Computed values

HfO₆Pb₂Ti (No. 123), at 9 GPa
functional: optB86b-vdW
calculated min. direct gap: 1.629 eV

Au₂ClH₂P (No. 6), on the lattice of Ag2H2PCl
functional: optB88-vdW
calculated min. direct gap: 0.874 eV

wurtzite Si₀.₅Ge₀.₅ (No. 186)
functional: r2SCAN
calculated min. direct gap: 0.783 eV

GeMgNP (No. 156), +2% uniaxial strain along [11-20], other dimensions held
functional: PBEsol
calculated min. direct gap: 1.777 eV

BaCl2 (Pnma), on the lattice of BaBr2
functional: HSE06@PBE
calculated min. direct gap: 6.545 eV

alpha-HgI2 (P42/nmc), -1.2% biaxial strain in the (001) plane
functional: PBEsol0
calculated min. direct gap: 2.617 eV
experiment: unstrained HgI2 (tetragonal, P42/nmc): band gap = 2.13 eV (298 K)

zincblende cadmium(II) selenide (No. 216), +3% uniaxial strain along [001], other dimensions held
functional: B3LYP
calculated min. direct gap: 1.437 eV
experiment: unstrained CdSe (zincblende, F-43m): band gap = 1.7 eV (300 K)

Nb2O5 (Pbam)
functional: PBE0@PBE
calculated min. direct gap: 5.102 eV
experiment: Nb2O5 (orthorhombic, Pbam): band gap = 3.5 eV